| Compound | Space group | Case | Method | Remark | Result |
|---|---|---|---|---|---|
| Ga₂GeSiO₇ | #8 | - | r2SCAN+D3(BJ)-ATM | - | ⟨ε∞⟩ 3.321; isotropically averaged refractive index n(λ → ∞) 1.822 |
| BaPbCrNbO₆ | #216 | - | PBE+U | - | magnetization M 0.30 μB per atom |
| Zn₂Sn₂P₃As | #5 | biaxial ε∥ = +1%, (010) plane | HSE06@PBE | - | calculated Eg^dir 1.291 eV |
| Zn₄InScO₇ | #194 | biaxial ε∥ = +1%, (0001) plane | r²SCAN | - | calculated Eg^dir 1.742 eV |
| NiRu | Pm-3m | - | PBEsol | - | crystallographic density Dx 11.13 g/cm3; average distance from each atom to its closest neighbor 2.492 angstrom; unit-cell edge length a 2.878 angstrom; Ru-site bond length averaged over the 8 nearest neighbours 2.492 angstrom |
| HfZr₂TiN₄ | #10 | - | PET-OMAD-S (machine-learned potential) | - | Voigt–Reuss–Hill shear modulus 137.0 GPa; Hill Young's modulus EH 346.9 GPa; isotropic Poisson ratio (VRH) 0.266; isotropic aggregate VP 7.029 km/s; shear sound speed (polycrystalline) 3.969 km/s; Debye temperature from elastic constants 589.3 K |
| CoNiGeSi | #6 | - | LDA | doubtful: it includes the strain energy of another functional's geometry | E_f -0.49 eV per atom |
| Ga₅PAs₄ | #160 | biaxial ε∥ = +0.5%, (0001) plane | PET-OMat-S (machine-learned potential) | - | volume 23.4 A^3/atom |
| WSn2S3Se3 | P3m1 | - | rev-vdW-DF2 | - | volume 22.8 A^3/atom |
| AuCu3-type ScIn₃ | #221 | - | PBEsol | doubtful | mean Fermi velocity ⟨vF⟩ 5.744 10⁵ m/s |
| lithium scandate | #194 | - | LDA | - | min. optical phonon freq. at Γ (imag. as negative) -134.3 cm-1; ⟨ε∞⟩ 3.786 |
| CsGeClI₂ | #25 | - | r²SCAN | - | calculated Eg^dir 0.822 eV |
| Lu2ScCd9 | P-3m1 | - | PBEsol | doubtful: it includes the strain energy of another functional's geometry | E_f -0.19 eV per atom |
| Ag9InSbBi | P3m1 | - | PBEsol | - | near-Fermi-level density of states (DOS, window half-width ≈ 0.4 eV) 0.310 states/eV per atom |
| Sr₃HfSn₂O₉ | #123 | - | MACE-MPA-0 (machine-learned potential) | - | E_f -2.74 eV per atom |
| Ga2TeSe | P-3m1 | - | PBEsol+D3(BJ) | doubtful: the gap is so narrow that the bands may be inverted | conduction-band effective mass 0.28 m_e |